{"formula": "tetragonal (P42/nmc) HfO2 co-doped with Al on 12.5% and Si on 6.25% of the cation sites, with compensating vacancies on 3.12% of the O sites", "case": "fully relaxed, single Hf26Al4Si2O62 SQS", "xc": "PBEsol", "remark": "the same calculation in r2SCAN+rVV10 missed its lab check; the tetragonal cell is distorted, and is tetragonal only on average", "mean static relative permittivity at constant strain": 27.1, "ε_min^S (static, smallest principal value)": 19.0, "ε2^S (static, ε1^S ≤ ε2^S ≤ ε3^S, principal values)": 26.5, "largest principal static dielectric constant at fixed strain": 35.9}
{"formula": "rutile TiO2/SnO2 (110) superlattice", "case": "1 and 3 cation planes in turn, stress-free, space group Pm, the ideal rutile cell's axes a ≤ b, single domain at 0 K and fixed strain", "xc": "LDA", "remark": "the same calculation in r2SCAN+rVV10 missed its lab check; undoped rutile TiO2 comes out much too soft", "avg. static dielectric constant κ": 28.6, "total (electronic + ionic) out-of-plane dielectric constant": 16.4, "static dielectric constant along a": 17.2, "static permittivity in the b direction": 17.2, "εc(0)": 51.5}
{"formula": "Hf0.5Zr0.5O2:Ge (Pca2₁, Ge on 6.25% of cation sites)", "case": "(111) film, εxx = εyy = 0%, single SQS cell (Hf15Zr15Ge2O64)", "xc": "r2SCAN", "remark": "not checked against measurements", "mean static relative permittivity at constant strain": 25.4, "out-of-plane static relative permittivity of the film, strain-clamped": 26.4, "mean electronic dielectric constant": 4.82, "clamped static relative permittivity along a (long axis)": 19.9, "κ along b (static, fixed strain)": 28.4, "ε33^S (static, polar axis c)": 28.0}
{"formula": "anatase TiO2 with 1 Zn for Ti and 1 W for Ti in 8 formula units", "case": "lowest arrangement found, stress-free, space group P-42m, the ideal anatase cell's axes a ≤ b, single domain at 0 K and fixed strain", "xc": "PBEsol", "remark": "the same calculation in r2SCAN+rVV10 missed its lab check", "avg. static dielectric constant κ": 43.7, "static dielectric constant along a": 53.6, "static permittivity in the b direction": 53.6, "εc(0)": 24.0}
{"formula": "tetragonal (P42/nmc) ZrO2 supercell with 6.25 Y atoms per 100 cation sites and 1.56 compensating vacancies per 100 O sites, with the dopants filling consecutive cation planes stacked along [001] of the polar phase", "case": "Zr30Y2O63 supercell, zero stress", "xc": "HSE06", "remark": "the same calculation in r2SCAN+rVV10 missed its lab check", "mean static relative permittivity at constant strain": 43.0, "ε_min^S (static, smallest principal value)": 20.7, "ε2^S (static, ε1^S ≤ ε2^S ≤ ε3^S, principal values)": 52.7, "largest principal static dielectric constant at fixed strain": 55.7}
{"formula": "polar orthorhombic (Pca21) HfO2 with Ca on 3.12% of the cation sites and compensating vacancies on 1.56% of the O sites", "case": "(111) film at +1% biaxial strain, one quasi-random Hf31CaO63 cell", "xc": "LDA", "remark": "not checked against measurements", "mean static relative permittivity at constant strain": 21.9, "out-of-plane static relative permittivity of the film, strain-clamped": 21.5, "mean electronic dielectric constant": 5.09, "clamped static relative permittivity along a (long axis)": 19.5, "κ along b (static, fixed strain)": 23.7, "ε33^S (static, polar axis c)": 22.3}
{"formula": "silicon-doped tetragonal-phase Hf0.5Zr0.5O2 (P42/nmc), doping level 6.25% of cation sites", "case": "on a (111) polar-phase template at +2% epitaxial strain, in its own energetically favored orientation, one Hf15Zr15Si2O64 quasirandom configuration", "xc": "r2SCAN", "remark": "the same calculation in r2SCAN+rVV10 missed its lab check; the tetragonal cell is distorted, and is tetragonal only on average", "mean static relative permittivity at constant strain": 28.8, "clamped out-of-plane static dielectric constant, with the fourfold axis tilted about 55° from the normal": 26.0, "ε_min^S (static, smallest principal value)": 21.6, "ε2^S (static, ε1^S ≤ ε2^S ≤ ε3^S, principal values)": 28.9, "largest principal static dielectric constant at fixed strain": 36.0}
{"formula": "polar Pca2₁ HfO2 containing La on 6.25% of cation sites together with compensating O-site vacancies on 1.56% of O sites", "case": "(001) film, εxx = εyy = +2%, single SQS cell (Hf30La2O63)", "xc": "LDA", "remark": "not checked against measurements", "mean static relative permittivity at constant strain": 24.1, "out-of-plane static relative permittivity of the film, strain-clamped": 24.1, "mean electronic dielectric constant": 5.12, "clamped static relative permittivity along a (long axis)": 21.4, "κ along b (static, fixed strain)": 26.8, "ε33^S (static, polar axis c)": 24.1}
{"formula": "monoclinic Hf0.5Zr0.5O2 of space group P21/c doped with Gd (3.12% of cation sites) and Ga (3.12% of cation sites), compensated by vacancies on 1.56% of O sites", "case": "fully relaxed, single Hf15Zr15GdGaO63 SQS", "xc": "HSE06", "mean static relative permittivity at constant strain": 18.2, "ε_min^S (static, smallest principal value)": 16.0, "ε2^S (static, ε1^S ≤ ε2^S ≤ ε3^S, principal values)": 18.7, "largest principal static dielectric constant at fixed strain": 20.0}
{"formula": "monoclinic ZrO2, space group P21/c, doped with lanthanum (6.25% of cation sites) and containing 1.56% compensating oxygen vacancies", "case": "on a (111) polar-phase template at -3% epitaxial strain, in its own energetically favored orientation, one Zr30La2O63 quasirandom configuration", "xc": "r2SCAN+rVV10", "remark": "not checked against measurements", "mean static relative permittivity at constant strain": 21.1, "clamped out-of-plane static permittivity, long axis ≈55° and twofold axis ≈55° from the film normal, normal within its acute angle": 22.8, "mean electronic dielectric constant": 4.92, "ε_min^S (static, smallest principal value)": 16.7, "ε2^S (static, ε1^S ≤ ε2^S ≤ ε3^S, principal values)": 21.9, "largest principal static dielectric constant at fixed strain": 24.7}
{"formula": "gallium- and vanadium-doped TiO2 anatase (1 Ga and 1 V in place of titanium in 8 formula units)", "case": "lowest-energy configuration in the search, zero-stress geometry, symmetry P-42m, a ≤ b along the parent anatase axes, single-domain crystal at constant strain, 0 K", "xc": "LDA", "remark": "the same calculation in r2SCAN+rVV10 missed its lab check", "avg. static dielectric constant κ": 43.3, "static dielectric constant along a": 50.4, "static permittivity in the b direction": 50.4, "εc(0)": 29.2}
{"formula": "rutile TiO2 with 1 Ti replaced by Hf in a supercell of 8 formula units", "case": "pseudomorphic (101) film on IrO2, single-domain P-1 phase, ideal rutile frame, at 0 K and constant strain", "xc": "LDA", "remark": "the same calculation in r2SCAN+rVV10 missed its lab check; a very soft mode makes the permittivity uncertain normal to the film; for one orientation of the dopants; undoped rutile TiO2 comes out much too soft", "avg. static dielectric constant κ": 230, "out-of-plane static dielectric constant": 341, "static dielectric constant along a": 286, "static permittivity in the b direction": 171, "εc(0)": 232}
{"formula": "monoclinic Hf0.5Zr0.5O2, space group P21/c, doped with gallium (6.25% of cation sites) and containing 1.56% compensating oxygen vacancies", "case": "on a (001) polar-phase template at +3% epitaxial strain, in its own energetically favored orientation, one Hf15Zr15Ga2O63 quasirandom configuration", "xc": "r2SCAN", "remark": "not checked against measurements", "mean static relative permittivity at constant strain": 19.0, "εr,⊥ (static, clamped), long axis and twofold axis in the film's plane": 20.7, "mean electronic dielectric constant": 4.62, "ε_min^S (static, smallest principal value)": 16.3, "ε2^S (static, ε1^S ≤ ε2^S ≤ ε3^S, principal values)": 19.6, "largest principal static dielectric constant at fixed strain": 21.2}
{"formula": "monoclinic HfO2, space group P21/c, doped with iron (18.8% of cation sites) and containing 4.69% compensating oxygen vacancies", "case": "fully relaxed, single Hf26Fe6O61 SQS", "xc": "r2SCAN+rVV10", "remark": "an electronic state is unsure", "mean static relative permittivity at constant strain": 18.0, "ε_min^S (static, smallest principal value)": 15.6, "ε2^S (static, ε1^S ≤ ε2^S ≤ ε3^S, principal values)": 19.0, "largest principal static dielectric constant at fixed strain": 19.3}
{"formula": "anatase-phase TiO2/SiO2 superlattice with (001) interfaces", "case": "2 and 2 cation planes in turn, stress-free, space group P21/m, the ideal anatase cell's axes a ≤ b, single domain at 0 K and fixed strain", "xc": "r2SCAN+rVV10 with PBEsol's Born charges and ε∞", "remark": "this method missed its lab check", "avg. static dielectric constant κ": 14.2, "total (electronic + ionic) out-of-plane dielectric constant": 10.6, "static dielectric constant along a": 16.6, "static permittivity in the b direction": 15.4, "εc(0)": 10.7}
{"formula": "tetragonal (P42/nmc) ZrO2 with Se on 6.25% of the anion sites", "case": "stress-free, Zr32O60Se4 cell", "xc": "r2SCAN", "remark": "the same calculation in r2SCAN+rVV10 missed its lab check; the tetragonal cell is distorted, and is tetragonal only on average; the cell is held, and may deform if free; linear only in small fields", "mean static relative permittivity at constant strain": 36.7, "ε_min^S (static, smallest principal value)": 21.7, "ε2^S (static, ε1^S ≤ ε2^S ≤ ε3^S, principal values)": 38.6, "largest principal static dielectric constant at fixed strain": 49.9}
{"formula": "Be-alloyed rock-salt MgO containing 2 Be in place of Mg per 16 formula units", "case": "one quasi-random cell, (001) film clamped to the lattice of NbN, space group P1, pseudocubic axes a ≤ b, single domain at 0 K and fixed strain", "xc": "r2SCAN+rVV10 with PBEsol's Born charges and ε∞", "remark": "this method missed its lab check; r2SCAN+rVV10 misses the rise in permittivity seen in real (Be,Mg)O films", "avg. static dielectric constant κ": 14.9, "out-of-plane static dielectric constant": 7.28, "static dielectric constant along a": 18.6, "static permittivity in the b direction": 18.8, "εc(0)": 7.28}
{"formula": "La/Ta co-substituted HfO2 (monoclinic, P21/c) with cation fractions of 6.25% and 6.25%, respectively", "case": "fully relaxed, single Hf28La2Ta2O64 SQS", "xc": "r2SCAN", "mean static relative permittivity at constant strain": 19.5, "ε_min^S (static, smallest principal value)": 15.8, "ε2^S (static, ε1^S ≤ ε2^S ≤ ε3^S, principal values)": 20.3, "largest principal static dielectric constant at fixed strain": 22.4}
{"formula": "(111) superlattice composed of the perovskites SrTiO3 and LaAlO3", "case": "I-4 symmetry, 1/1 cation layers per period, zero-stress geometry, a ≤ b ≤ c in pseudocubic notation, single-domain state at constant strain and 0 K", "xc": "PBEsol", "remark": "the same calculation in r2SCAN+rVV10 missed its lab check; a very soft mode makes the permittivity uncertain normal to the layers; its symmetry isn't settled; omits the quantum motion that keeps real SrTiO3 non-polar", "avg. static dielectric constant κ": 73.4, "total (electronic + ionic) out-of-plane dielectric constant": 73.6, "static dielectric constant along a": 94.0, "static permittivity in the b direction": 94.0, "εc(0)": 32.1}
{"formula": "monoclinic ZrO2, space group P21/c, doped with calcium (3.12% of cation sites) and containing 1.56% compensating oxygen vacancies", "case": "on a (001) polar-phase template at +3% epitaxial strain, in its own energetically favored orientation, one Zr31CaO63 quasirandom configuration", "xc": "LDA", "remark": "not checked against measurements", "mean static relative permittivity at constant strain": 19.5, "εr,⊥ (static, clamped), long axis and twofold axis in the film's plane": 21.4, "mean electronic dielectric constant": 5.19, "ε_min^S (static, smallest principal value)": 16.7, "ε2^S (static, ε1^S ≤ ε2^S ≤ ε3^S, principal values)": 20.4, "largest principal static dielectric constant at fixed strain": 21.4}
{"formula": "polar Pca2₁ phase of HfO2 with 6.25 cat.% Ta and N on 3.12% of anion sites", "case": "fully relaxed, single Hf30Ta2O62N2 SQS", "xc": "r2SCAN", "mean static relative permittivity at constant strain": 22.6, "clamped static relative permittivity along a (long axis)": 19.7, "κ along b (static, fixed strain)": 24.5, "ε33^S (static, polar axis c)": 23.7}
{"formula": "polar Pca2₁ ZrO2 with cation-site fractions of 12.5% Gd and 12.5% Nb", "case": "fully relaxed, single Zr24Gd4Nb4O64 SQS", "xc": "r2SCAN+rVV10", "mean static relative permittivity at constant strain": 28.6, "clamped static relative permittivity along a (long axis)": 23.0, "κ along b (static, fixed strain)": 30.5, "ε33^S (static, polar axis c)": 32.4}
{"formula": "polar orthorhombic (Pca21) HfO2", "case": "(111) film, biaxial in-plane strain of -2%", "xc": "r2SCAN", "remark": "not checked against measurements", "mean static relative permittivity at constant strain": 20.4, "out-of-plane static relative permittivity of the film, strain-clamped": 21.9, "mean electronic dielectric constant": 4.72, "clamped static relative permittivity along a (long axis)": 18.2, "κ along b (static, fixed strain)": 22.0, "ε33^S (static, polar axis c)": 21.1}
{"formula": "Ruddlesden-Popper Sr3Ti2O7 with 2 Al for Ti and 1 O vacancy in 2 formula units", "case": "lowest arrangement found, stress-free, space group Cmmm, the ideal Ruddlesden-Popper cell's axes a ≤ b, single domain at 0 K and fixed strain", "xc": "r2SCAN+rVV10 with PBEsol's Born charges and ε∞", "remark": "this method missed its lab check", "avg. static dielectric constant κ": 22.0, "static dielectric constant along a": 23.8, "static permittivity in the b direction": 23.8, "εc(0)": 18.2}